Calculated properties

[r2SCAN+rVV10] MnWPAs [No. 156] (remark: not the ground state; doubtful: it includes the strain energy of another functional's geometry): formation energy from the elements = -0.27 eV per atom